| crystal | space group | system | theory | remark | result |
|---|---|---|---|---|---|
| indium zinc oxide (amorphous, 1 In per 2 Zn) | - | O atom (neighbours Zn at 2.03 Å (which has 5 O), In at 2.09 Å (3 O), In at 2.11 Å (5 O), Zn at 2.14 Å (4 O); 2.93 Å from the defect) at an O vacancy (charge 0; the missing O was bonded to 3 In and 1 Zn; nearest metals In at 1.2 Å, Zn at 2.1 Å, In at 2.3 Å, In at 3.1 Å and In at 3.2 Å) | r²SCAN ΔSCF | not checked against measurements; a learned potential made the glass; the structure isn't a minimum in HSE06 | core-electron binding energy shift ΔCEBE of O 1s from the O mean in the defect-free film -0.36 eV |
| tBuCOOH adsorbed on β-Si3N4(0001) with 6.0 NH2 and 6.0 NH per nm² | - | molecularly adsorbed at 0.67 per nm² | rev-vdW-DF2//r²SCAN+rVV10 | not checked against measurements | adsorption energy E_ads (negative = exothermic) -0.79 eV |
| clean Cu(111) | - | reaction Hf(NMe2)4 → C8H23HfN4* + H* (by C-H scission; Hf(NMe2)4 = tetrakis(dimethylamido)hafnium) at a full inhibitor layer of benzotriazole (bound by benzotriazole → C6H4N3* + ½ H2; 4.7 per nm²), less one molecule per cell,, cell footprint 1.48 nm², gas pressure set to 10 Pa | transition-state theory on r²SCAN+rVV10 | not checked against measurements; assumes that the H is carried off; the inhibitors move aside, over an unknown barrier; with estimated vibrations | log10(r_net / s⁻¹) per site at 150 °C, competing reactions neglected -16.3; log10(r_net / s⁻¹) per site at 250 °C, competing reactions neglected -14.2; log10(r_net / s⁻¹) per site at 350 °C, competing reactions neglected -12.8 |
| amorphous InGaZnO4 (cooled at 270 K/ps) | - | Ga atom (neighbours O at 1.82, 1.85 and 1.88 Å; H at 1.57 Å; nearest metal Ga at 2.98 Å; 1.57 Å from the defect) at interstitial H (charge -1; as H on metal; nearest metals Ga at 1.6 Å, Ga at 2.3 Å, In at 2.5 Å, Ga at 3.0 Å and Ga at 3.2 Å) | r²SCAN | such values missed their lab check; a learned potential made the glass; usually not the lowest form at this charge | gallium-71 quadrupolar coupling C_Q -15.2 MHz; quadrupolar asymmetry parameter ηQ 0.36 |
| amorphous HfO2 surface with an OH density of 6.7 nm⁻² | - | reaction HfCl4 → HfCl3* + Cl* at a full inhibitor layer of 2,2,6,6-tetramethyl-3,5-heptanedione (enol) (bound by Hthd + OH* → C11H19O2* + H2O; 1.7 per nm²), surface cell area 1.19 nm² | optB88-vdW//r²SCAN+rVV10 | not checked against measurements; in the adsorbed product the ligand only bridges to the surface; one patch of a glass that a learned potential made | reaction energy from the separated reactants to the adsorbed products -0.88 eV |
| elemental ruthenium (Ru) | P63/mmc | F in an interstitial position | r²SCAN + defect scattering theory | - | isotropic average of the dilute-limit defect resistivity per at.% 7.92 μΩ cm per at.%; dilute-limit defect resistivity per at.% for current along a 8.79 μΩ cm per at.%; out-of-plane (c-axis) residual resistivity per at.%, dilute limit 6.18 μΩ cm per at.% |
| low quartz (silicon(IV) oxide) | - | C incorporated on the O sublattice, charge 0, spin 1, about C1 symmetry, nucleus: O with 2 Si at 1.61 to 1.62 Å, 2.79 Å from the atom with the most spin | HSE | - | Np↑ − Np↓ in the atom's PAW sphere 0.022 electrons |
| gaseous ZrCpF | - | name: (cyclopentadienyl)fluorozirconium | ωB97X-D3(BJ) | - | Zr partial atomic charge (Hirshfeld) 0.48 e; Cp ligand charge (Hirshfeld) -0.15 e; F partial atomic charge (Hirshfeld) -0.33 e; Hirshfeld spin density on Zr 1.72; Hirshfeld ρ_spin(Cp) 0.26; Hirshfeld spin density on F 0.02 |
| Si(100)-(2×1) with one F on each dimer atom, with adsorbed AlMe2Cl | - | coverage 0.85 per nm², reacted: split into AlCH3FCl (with F from the surface, on F) and CH3 (on Si), 1 Al-C bond opened | ωB97M-V//r²SCAN+rVV10 | not checked against measurements; counts from the monomer, though the vapour can be largely dimers; other products may be lower | reactive adsorption energy E_ads vs. gas-phase adsorbate (more negative = stronger binding) -2.38 eV |
| gas-phase dissociative ionization e⁻ + ZrF4(py) → ZrF3(py)⁺ + F + 2 e⁻ | - | py: pyridine | PBE0-D3(BJ)//ωB97X-D3(BJ) | not checked against measurements | reaction threshold energy from thermochemistry at 0 K 11.95 eV |
| AlHCl on the Al-terminated (110) surface of Al3Ti | - | - | RPBE//rev-vdW-DF2 | the same calculation in rev-vdW-DF2 missed its lab check | formation energy using bulk aluminum and the gas-phase HCl molecule as references -1.54 eV |
| gaseous AlH2(OH) | - | name: dihydrido(hydroxo)aluminium | ωB97M-V//ωB97X-D3(BJ) | not checked against measurements | IE_v 11.12 eV; IP_ad 10.41 eV |
| dissociation of adsorbed CH3C into adsorbed CH3 and adsorbed atomic carbon on the Si-terminated (111) surface of C54 TiSi2 | - | - | harmonic transition-state theory on r²SCAN+rVV10//rev-vdW-DF2 | the same calculation in rev-vdW-DF2 missed its lab check on barriers; the surface itself rearranges | 300 °C reverse rate constant per site at unit coverages, log10(k/s⁻¹) 0.7 |
| reaction Ir(hfac)(CO)2* + O* → Ir(CF3C(O)CC(CF3)O)(CO)2* + OH* on Ir(111) | - | hfac: hexafluoroacetylacetonate | RPBE//rev-vdW-DF2 | this method puts whole depositions too far uphill | surface reaction energy ΔE, each adsorbate in its own cell 0.05 eV |
| amorphous In-Ga-Zn oxide (In:Ga:Zn = 2:2:1) | - | O atom (bonded to 2 In and 2 Ga at 1.95 to 2.42 Å), defect-free, quenched sample 5 | r²SCAN | such values missed their lab check; a learned potential made the glass | C_Q(¹⁷O) -2.05 MHz; quadrupolar asymmetry parameter ηQ 0.46 |
| clean Ni(111) surface after uptake of 9.6 Cl atoms/nm² | - | 0.62 nm² supercell | r²SCAN+rVV10 | from a provisional projection | average back-bond ICOHP to Ni before surface modification (bonds that stay intact, surface Ni that receives 1 added Cl) -1.09 eV; ⟨ICOHP⟩ of intact Ni–Ni backbonds, after modification, surface Ni with 1 added Cl -1.04 eV |
| FE Hf0.5Zr0.5O2(001) (Pca2_1) between Co-terminated CoSi2(001) plates with no voltage across them | - | 8 cation planes thick, ordered alloy, fluorite-type CoSi2 strained to fit the film, abrupt single-domain model, polarization counted from cubic fluorite, at the interface that the polarization points toward | r²SCAN+rVV10 | not checked against measurements; the electrode is strained by up to 5.1%; the film reconstructed here | Zr(film)–Co(electrode) contacts per unit interface area 15.1 per nm²; minimum Zr(film)–Co(electrode) interatomic distance d_min 2.91 angstrom; avg. contact length, film Zr to electrode Co 3.11 angstrom |
| gaseous RhMe⁻ | - | doublet, anion of: methylrhodium | ωB97X-D3(BJ) | - | Rh–C interatomic distance 2.016 angstrom |
| V_O near the a-SiO2/a-InGaZnO4 interface | - | 6.3 Å into the amorphous InGaZnO4 from interface 2, total charge 0, reaction: the O vacancy + H2 → 2 H on its cations | r²SCAN + harmonic transition-state theory | one path at one site in one model; the products have a lower arrangement; only H's modes are counted, with one too many at the saddle; no tunnelling; not checked against measurements | kinetic isotope effect on the reverse rate constant, kH/kD, at 125 °C 1.8; kinetic isotope effect on the reverse rate constant, kH/kD, at 400 °C 1.3 |
| an O vacancy near the interface of amorphous HfO2 on amorphous InGa3Zn2O8 | - | 0.7 Å into the amorphous InGa3Zn2O8 from interface 2, at a site bonded to 1 Ga + 1 Hf + 1 Zn | r²SCAN | one site in one model; one charge is only metastable; the glass itself may hold the carrier; not converged with the cell's size; a lower structure may be missing; the same calculation in HSE06 missed its lab check | ε(+2/0) − E_VBM, a-InGa3Zn2O8 2.31 eV |
| amorphous multicomponent oxide with In, Ga and Zn cations in a mole ratio of 1:3:6 | - | Zn atom (bonded to 5 O; 3.93 Å from the defect) at an O vacancy (charge 0; the missing O was bonded to 2 Ga and 2 Zn; nearest metals Ga at 1.4 Å, Ga at 1.6 Å, Zn at 2.1 Å, Zn at 2.5 Å and Zn at 3.3 Å) | LAK on r²SCAN geometries | such values missed their lab check; a learned potential made the glass | ⁶⁷Zn NMR quadrupolar coupling parameter C_Q -20.4 MHz |
| gaseous IrF3 | - | name: iridium trifluoride | r²SCAN-D4//ωB97X-D3(BJ) | not checked against measurements | IE_v 10.76 eV; vertical electron affinity (VEA) 2.38 eV |
| gas-phase reaction Ca(OEt)2 → CaH(OEt) + MeCHO | - | - | PBE0-D3(BJ) | not checked against measurements | enthalpy of reaction at 298 K 229.2 kJ mol⁻¹; reaction entropy change at 298 K, 1 bar 168 J/(mol K) |
| 1,3-dimethylimidazol-2-ylidene adsorbed on bare TiN(100) | - | molecularly adsorbed at 0.86 per nm² | r²SCAN+rVV10 | - | shortest C(adsorbate)-Ti(surface) bond length 2.31 angstrom |